CHf₆N₆Zr (Cm), phosphorus substitutional on nitrogen (PN) (site 2 of 6), 1 of 18 replaced | DFT-HSE06 | substitution energy E_sub: 2.98 eV
Ba2OsBiO6 (R-3), S substituting for O, 1 in 18 | DFT-HSE06 (remark: not the ground state; doubtful: two programs disagree under PBEsol) | substitution energy E_sub: 2.36 eV
Y4AgIn (P4/mmm), Pd substituting for Ag, 1 in 4 | r2SCAN+SOC | substitution energy E_sub: -1.05 eV
Pd₇Ti (C2/m), cadmium substitutional on palladium (CdPd) (next to 12 Pd), 1 of 28 replaced | DFT-PBEsol (remark: doubtful: it relaxed to a cell whose proportions differ from the given one's by over 8%) | substitution energy E_sub: -0.81 eV
chalcopyrite copper gallium sulfide, carbon substitutional on sulfur (CS), 1 of 16 replaced | DFT-r2SCAN | substitution energy E_sub: 4.07 eV
PbO (lead(II) oxide) (I4/m), copper substitutional on lead (CuPb), 1 of 12 replaced | PET-OMat-S (machine-learned potential) (remark: doubtful: it includes the strain energy of another functional's geometry) | substitution energy E_sub: 1.57 eV
Ga7P4Sb3 (Cm), Si substituting for Sb (site 1 of 3), 1 in 9 | r2SCAN+rVV10+SOC (remark: doubtful: it includes the strain energy of another functional's geometry) | substitution energy E_sub: 0.21 eV
Ir₂Si (Pnma), iron substitutional on silicon (FeSi), 1 of 8 replaced | MACE-MPA-0 (machine-learned potential) | substitution energy E_sub: 1.80 eV
SSe₄Zn₅ (I-4), iodine substitutional on selenium (ISe), 1 of 16 replaced | DFT-r2SCAN | substitution energy E_sub: 2.33 eV
IrZr₃ (C2), copper substitutional on iridium (CuIr), 1 of 8 replaced | DFT-r2SCAN | substitution energy E_sub: 2.15 eV
Co₈NbTa₃ (P-4m2), zirconium substitutional on tantalum (ZrTa) (next to 12 Co and 4 Ta), 1 of 6 replaced | DFT (LDA) (remark: doubtful: it includes the strain energy of another functional's geometry) | substitution energy E_sub: -0.16 eV
Al₂AuZr (P4/mmm), platinum substitutional on gold (PtAu), 1 of 8 replaced | r2SCAN+SOC (remark: doubtful: it includes the strain energy of another functional's geometry) | substitution energy E_sub: -0.88 eV
wolframite-type InVO4 (P2/c), Ag substituting for In, 1 in 4 | DFT (LDA) | substitution energy E_sub: 5.02 eV
Ca2Al2O5 (Ima2), Cu substituting for Ca, 1 in 8 | DFT-PBEsol | substitution energy E_sub: 6.33 eV
As₄In₇P₃ (R3), tellurium substitutional on arsenic (TeAs) (site 2 of 2), 1 of 8 replaced | PET-OMat-S (machine-learned potential) | substitution energy E_sub: -0.10 eV
B-vanadium pentoxide (C2/c), bismuth substitutional on vanadium (Bi_V), 1 of 8 replaced | DFT-r2SCAN | substitution energy E_sub: 6.22 eV
WB (C2/c), F substituting for B, 1 in 14 | DFT-HSE06 | substitution energy E_sub: 2.26 eV
Bi₂Ca₄O (I4/mmm), sulfur substitutional on oxygen (SO), 1 of 5 replaced | DFT (LDA) (remark: doubtful: it includes the strain energy of another functional's geometry) | substitution energy E_sub: 2.58 eV
Ag₂GeMgO₄ (I-4), gallium substitutional on magnesium (GaMg), 1 of 4 replaced | MACE-MPA-0 (machine-learned potential) | substitution energy E_sub: 1.38 eV
Zr3Ni4Si4 (Immm), Ti substituting for Zr (12-fold site), 1 in 9 | DFT-r2SCAN | substitution energy E_sub: 0.44 eV
Bi₂O₆Sr (P-31m), cobalt substitutional on bismuth (CoBi), 1 of 6 replaced | r2SCAN+rVV10 | substitution energy E_sub: 1.01 eV
ilmenite lithium niobate, bismuth substitutional on niobium (BiNb), 1 of 8 replaced | DFT-r2SCAN | substitution energy E_sub: 7.85 eV
CrTa₃W₄ (P4/mmm), manganese substitutional on chromium (MnCr), 1 of 4 replaced | rMS-RPBEl (remark: doubtful: it includes the strain energy of another functional's geometry) | substitution energy E_sub: 0.09 eV
CuNi₂Ti (Pmmn), niobium substitutional on titanium (NbTi), 1 of 8 replaced | DFT-HSE06 | substitution energy E_sub: 0.56 eV